Calculated properties

crystal & space group & system & functional & remark & result \\
\hline
an adlayer of (CH3)3CN on Mo/N-terminated β-Mo2N(001) & - & 1.08 nm² cell & optB88-vdW//rev-vdW-DF2 & not checked against measurements & mean formation energy per adsorbate at 0.9 per nm², referenced to CH$_{4}$(g), NH$_{3}$(g) and H$_{2}$(g) 1.28 eV; mean formation energy per adsorbate at 1.9 per nm², referenced to CH$_{4}$(g), NH$_{3}$(g) and H$_{2}$(g) 1.31 eV; mean formation energy per adsorbate at 2.8 per nm², referenced to CH$_{4}$(g), NH$_{3}$(g) and H$_{2}$(g) 1.60 eV; mean formation energy per adsorbate at 3.7 per nm², referenced to CH$_{4}$(g), NH$_{3}$(g) and H$_{2}$(g) 1.70 eV \\
β-Si$_{3}$N$_{4}$(0001) surface terminated with 6.0 NH$_{2}$ and 6.0 NH per nm² & - & band of the N-H stretch of weakly hydrogen-bonded NH bonded to two Si (one mode per cell) at the reacting site after the step N-H* + SiH2I2 → N-SiH2I* + HI, supercell cross-section 1.5 nm² & r²SCAN+rVV10 & such values missed their lab check in r2SCAN+rVV10; the product may have lower forms; rough for a hydrogen-bonded group & anharmonicity-corrected wavenumber (Morse model) 3309 cm^-1 \\
oxygen-deficient wurtzite ZnO (6.25% of O sites vacant, no charge compensation) & - & free of stress, Zn$_{48}$O$_{45}$ per cell, easiest unconstrained route found for 180° polarization switching in 48 formula units & DFT-PBEsol & not checked against measurements & polarization switching barrier 55.9 meV per formula unit \\
amorphous Ga-Zn oxide (Ga:Zn = 5:1) & - & O vacancy holding one H (charge 0; as H on metal; the missing O was bonded to 3 Ga; nearest metals Ga at 1.3 Å, Ga at 1.7 Å, Ga at 2.8 Å, Ga at 3.3 Å and Ga at 3.5 Å) & HSE06 on r²SCAN geometries & not checked against measurements; a learned potential made the glass; this form is never the stable one in HSE06 & rms EPR linewidth ΔB$_{rms}$ (whole pattern, In, Ga and H hyperfine structure) 80.9 mT; RMS field spread σ$_{B}$ of the whole In, Ga and H EPR hyperfine pattern about its center of gravity (largest single-nucleus contribution excluded) 39.9 mT; PR_spin (fraction of cell, ≈170 atoms) 0.046 \\
O at the Σ11 (113)[1$\bar{1}$0] symmetric tilt grain boundary in fcc Rh & - & interstitial dopant, areal concentration 1.19×10¹⁸ m⁻² & DFT (r2SCAN) & - & minimum O–Rh separation 1.97 Å; oxygen solute charge by Bader partitioning -0.92 e; solute-induced expansion normal to the boundary (relative to the clean boundary) 0.06 Å \\
non-crystalline SiO$_{2}$ carrying 4.1 OH per nm² of surface & - & Ta atom (in C10H31N5Ta; bonded to 5 N, and to O of the surface) of reacted Ta(NMe2)5 (turned into C10H31N5Ta (with H from the slab, on O)), adsorbed at an areal density of 0.69/nm² & r²SCAN ΔSCF on r²SCAN+rVV10 geometries & its lab check passed, but had no case like this; one small patch, and a learned potential made the glass; the surface is metastable, as it has a lower form; its calibration, in a metal, may not carry over; other products may be lower; less sure for a transition metal in a compound & Ta 4f7/2 BE (vs. E$_{vac}$ of the adsorbate-free surface, one-point calibration to experiment) 29.98 eV \\
amorphous In-Ga-Zn-O (In:Ga:Zn = 2:2:1) & - & O atom (bonded to 3 In and 1 Ga; 3.07 Å from the defect) at interstitial H (charge -1; as H on metal; nearest metals In at 1.8 Å, Ga at 1.9 Å, Zn at 3.3 Å, In at 3.4 Å and In at 3.4 Å) & HSE06 on r²SCAN geometries & such values missed their lab check; a learned potential made the glass; usually not the lowest form at this charge; includes a lasting rearrangement of the glass & C_Q (e²qQ/h) of ¹⁷O -2.51 MHz \\
gas-phase reaction NiHBr → Ni + HBr & - & - & PBE0-D3(BJ) & not checked against measurements; the saddle lies below the separated products & single-step enthalpy barrier at 298 K 155.9 kJ/mol; entropy of activation at 298 K and 1 bar (one step) 0 J/(mol K) \\
reaction TaOF(g) → TaF(g) + O(g) & - & - & B2GP-PLYP-D3(BJ)//ωB97X-D3(BJ) & not checked against measurements; spin-contaminated & 0 K bond dissociation energy 8.01 eV \\
As2Se3 & C2/m & Ru on As's site, on the 4i site with 6 Se neighbours at a mean 2.68 Å & hybrid DFT (HSE06) & may be too deep; less sure for a partly filled d or f shell; this method missed its lab check & (0/-) thermodynamic transition level above the valence band edge 0.63 eV; (0/-) thermodynamic transition level below the conduction band edge 0.39 eV \\
gaseous AlCl2Br & - & name: bromodichloroaluminium & binary-encounter-Bethe (BEB) theory on Hartree-Fock orbitals with an ωB97M-V threshold & not checked against measurements & total electron impact ionisation cross-section at 100 eV 11.5 Å²; total electron impact ionisation cross-section at 200 eV 8.75 Å²; total electron impact ionisation cross-section at 500 eV 4.94 Å²; total electron impact ionisation cross-section at 1000 eV 2.95 Å² \\
conversion of surface-bound WOF$_{4}$ and AlH$_{2}$ into surface-bound WOF$_{3}$ and AlH$_{2}$F on W(110) & - & - & r²SCAN+rVV10//rev-vdW-DF2 & the same calculation in rev-vdW-DF2 missed its lab check & activation energy E$_{a}$ (reference: reactants adsorbed separately) 0.33 eV \\
N-substituted m-phase HfO$_{2}$ (P21/c) with an anion-site N fraction of 9.38% and a compensating O-vacancy fraction of 4.69% & - & fully relaxed Hf$_{32}$O$_{55}$N$_{6}$ supercell & DFT-PBEsol & - & mean static k value at fixed strain 19.2; minimum principal value of the static relative permittivity tensor at fixed strain 17.0; intermediate principal clamped static permittivity ε^S 19.8; largest principal static dielectric constant at fixed strain 20.7 \\
Cl on O's site in amorphous In-Zn oxide (In:Zn = 5:1) & - & charge -1, as a chloride ion, with two electrons trapped near it, with Cl bonded to In at 2.48 Å, In at 2.54 Å, In at 2.69 Å, In at 2.72 Å, Zn at 2.85 Å & DFT (r2SCAN) & a learned potential made the glass; in a larger cell the conduction band may take its electrons & highest harmonic frequency from a partial Hessian of the defect atoms only 308 cm^-1; Bader charge q$_{Bader}$ of that Cl -0.66 e \\
c-Si & - & pair made of Al at a substitutional site and an interstitial O atom, charge -1, C1 but nearly Cs symmetry, local vibrational mode: the highest of 2, an asymmetric Si-O-Al stretch & DFT (r2SCAN) & - & harmonic ¹⁶O → ¹⁸O isotope shift for the defect O atom -50.4 cm^-1; ²⁸Si→³⁰Si isotope shift of the harmonic frequency for one Si atom 1.59 Å from the defect's O -6.1 cm^-1 \\
a free-standing (110) film of 4 cation layers cut from rutile (P42/mnm) TiO2 & - & 2×1 cell, with 2 × (O added as a peroxide) on each face per 38 Å² cell & r²SCAN+rVV10 & not checked against measurements; these methods wrongly put other TiO2 phases below rutile & total energy referenced to the bulk P42/mnm rutile phase and isolated O$_{2}$ molecules (T = 0 K) 468.6 meV per cation \\
outward hydrogen transport at the (111)-oriented iridium surface & - & without tunnelling corrections, from the most favourable site 2.15–4.3 Å deep to the most favourable one in the first 2.15 Å below the surface, 1.7 H atoms/nm² & r²SCAN+rVV10 + harmonic transition-state theory on rescaled rev-vdW-DF2 geometries and vibrations & - & lg(k/s⁻¹) at 200 °C 6.8; lg(k/s⁻¹) at 300 °C 7.8; lg(k/s⁻¹) at 400 °C 8.6 \\
single gas-phase pair of neutral He and Br atoms & - & lowest state identified, negative values mean the bromine end is negative & scalar-relativistic r²SCAN & - & dipole moment at a separation of 0.3 Å 2.71 D; dipole moment at a separation of 0.35 Å 3.02 D; dipole moment at a separation of 0.4 Å 3.46 D; dipole moment at a separation of 0.45 Å 3.75 D; dipole moment at a separation of 0.5 Å 3.75 D; dipole moment at a separation of 0.6 Å 3.39 D \\
amorphous In-Ga-O with In:Ga = 1:2 & - & Ga atom (bonded to 4 O and 1 H; to 4 O without the defect; 2.15 Å from the defect) at interstitial H (charge -1; as H on metal; nearest metals In at 1.8 Å, Ga at 2.1 Å, Ga at 3.1 Å, Ga at 3.4 Å and Ga at 3.7 Å) & DFT (r2SCAN) & not checked against measurements; a learned potential made the glass; usually not the lowest form at this charge; without the cell's charged background, about 0.2 eV higher per unit of positive charge; with the core hole its sign may differ & initial-state contribution to the Ga 1s binding energy shift from the average over Ga atoms in the defect-free film 0.31 eV; initial-state gallium 1s core-electron binding energy minus that of the same atom without the defect -0.02 eV \\
wurtzite GaN with 50% Sc on the cation sublattice & - & (0001)-oriented film at +2% epitaxial strain, biaxial, one Ga$_{24}$Sc$_{24}$N$_{48}$ special quasirandom structure, uniform switching through the hexagonal layered (h-BN-type) phase & DFT (r2SCAN) & - & P$_{sp}$ (half the switching charge along c) 85.7 μC/cm2 \\
α-Al2O3 & R-3c & N on O's site, charge +2, spin 1/2, about C1 symmetry, nucleus: O with 1 N at 1.44 Å and 3 Al at 1.86 to 2.15 Å, 1.44 Å from the atom with the most spin & DD-PBE0 on HSE06 geometries & - & isotropic ¹⁷O HFCC -7.30 MHz; ¹⁷O anisotropic hfi parameter (A∥ − a)/2 -13.7 MHz; quadrupolar coupling constant χ of oxygen-17 -13.5 MHz; Voronoi spin population of the atom 0.057 electrons \\
amorphous InGaZnO4 (cooled at 3 K/ps) & - & O atom (bonded to 2 In, 1 Ga and 1 Zn; 3.17 Å from the defect) at interstitial H (charge +1; as a hydroxyl; nearest metals Zn at 2.4 Å, In at 2.7 Å, Zn at 2.9 Å, Ga at 3.0 Å and Zn at 3.0 Å) & LAK on r²SCAN geometries & such values missed their lab check; a learned potential made the glass; includes a lasting rearrangement of the glass & C_Q (e²qQ/h) of ¹⁷O 3.86 MHz \\
a free-standing (001) film of 2 cation layers cut from tetragonal (P42/nmc) HfO2 & - & indexed on a 3.6 × 3.6 × 5.2 Å cell, with 2 × (O replaced by 2 F) on each face per 25 Å² cell & r²SCAN+rVV10 & not checked against measurements; the film left that phase as it relaxed, and what it became depends on the search & cation layer 1–2 spacing change vs. bulk (layer 1 at surface, avg. of both sides) 4.6 % \\
a single Al adatom on Ru(0001) & - & - & RPBE & the same calculation in r2SCAN+rVV10 missed its lab check on barriers & minimum activation energy for surface diffusion by hopping 0.170 eV \\
gas-phase dissociation BMe2(NMe2)⁺ → BMe2⁺ + NMe2 & - & - & ωB97M-V//ωB97X-D3(BJ) & not checked against measurements & 0 K dissociation energy 2.80 eV \\
hydroxylated monoclinic ZrO2(-111), with 4.5 bridging OH per nm² & - & surface O atom (bonded to 3 Zr, and to Si of the adsorbate; 0.7 Å below the adsorbate-free surface's top heavy atom) beside reacted Si(nPr)Cl3 (split into C3H7Cl2Si (on O and Zr) and Cl (on Zr)), coverage 0.75 per nm² & PBEsol ΔSCF on r²SCAN+rVV10 geometries & its lab check passed, but had no case like this; other products may be lower & O 1s BE (vs. E$_{vac}$ of the adsorbate-free surface, one-point calibration to experiment) 535.69 eV; O 1s BE shift from the substrate signal 0.86 eV \\
gas-phase ion-pair formation e⁻ + AlH2(nBu) → AlH2⁻ + nBu⁺ (rearranged) + e⁻ & - & - & r²SCAN-D4//ωB97X-D3(BJ) & not checked against measurements & E$_{th}$ (thermochemical, 0 K) 9.21 eV \\
amorphous In-Ga-Zn-O (In:Ga:Zn = 1:1:2) & - & O atom (bonded to 2 In and 2 Zn; 2.65 Å from the defect) at an O vacancy holding two H (charge +2; as one H on metal and a hydroxyl; the missing O was bonded to 1 In and 3 Zn; nearest metals Zn at 2.0 Å, Zn at 2.0 Å, In at 2.1 Å, Zn at 2.4 Å and Zn at 3.6 Å) & DFT (r2SCAN) & such values missed their lab check; a learned potential made the glass & C_Q (e²qQ/h) of ¹⁷O 2.62 MHz; η$_{Q}$ 0.60 \\
bixbyite In$_{2}$O$_{3}$ & - & Sc-for-In substitution, charge +1, spin 1/2, on the In site with 6 O at a mean 2.19 Å, about C1 symmetry, nucleus: In with 6 O at 2.12 to 2.21 Å, 2.21 Å from the atom with the most spin & PBEsol on HSE06 geometries & - & indium-115 quadrupole coupling constant eQV_zz/h -93.6 MHz; Voronoi spin population of the atom -0.005 electrons \\
the gas-phase dissociative ionization e⁻ + IrHF3 → IrHF2 + F⁺ + 2 e⁻ & - & - & r²SCAN-D4//ωB97X-D3(BJ) & not checked against measurements & E$_{th}$ (thermochemical, 0 K) 20.55 eV \\
the gas-phase dissociative electron attachment e⁻ + LuCl3 → LuCl2⁻ + Cl & - & - & CCSD(T)//ωB97X-D3(BJ) & not checked against measurements & E$_{th}$ (thermochemical, 0 K) 3.34 eV \\
reactant complex of the gas-phase oxidative addition RhCp(CO) + SiH2Cl2 → RhH(SiHCl2)Cp(CO) & - & calculated as a singlet & PBE0-D3(BJ)//ωB97X-D3(BJ) & not checked against measurements & enthalpy relative to the separated reactants at 298 K -91.4 kJ/mol \\